Simulation summary

r2SCAN+rVV10 with HSE06 band edges gives P213 CoSi(100) on P42/mnm MgF2(100) (remark: this method failed a lab check: a barrier's change between two metals on one substrate) a Φ<sub>Bn</sub> of 2.61 eV and a Φ<sub>Bp</sub> of 7.02 eV.